Computed values

Sb₂S₃ (C2/m), Mn-for-Sb substitution (Mn(Sb)), most favourable growth environment for this defect, position 4i, (x, y, z) = (0.25, 0, 0.68) by r2SCAN+rVV10 with HSE06 band edges → defect formation energy with E_F halfway between the VBM and CBM 0.58 eV
MnMg₄Se₅ (I4̄) by r2SCAN + SOC → Mn orbital magnetic moment (spin quantization axis along [−0.31 1 0.70]) 0.011 μB, Mn orbital magnetic moment (spin quantization axis along [1 0.26 0.17]) 0.011 μB
Cu₆Ca₅O₁₂ (P2/c) by DFT-HSE06 → magnitude of the largest Cu magnetic moment within atomic spheres 0.72 μB, magnitude of the largest O magnetic moment within atomic spheres 0.14 μB
IrRh₆Cr₂ (C2/m) by DFT-r2SCAN → principal EFG component V_zz at the Ir site -7.20 ×10²¹ V/m², quadrupole asymmetry parameter for iridium 0.16